Task: estimate the Hartree-Fock result for CsK2AsO4 in I-42m.
Answer: theoretical band gap 13.33 eV

Task: estimate the MACE-MPA-0 (machine-learned potential) result for orthorhombic In3O2Sr7 in Cmmm (-1% strain applied along the [100] axis).
Answer: energy relative to the unstrained cell 0.404 meV/atom and uniaxial stress, positive in tension -0.450 GPa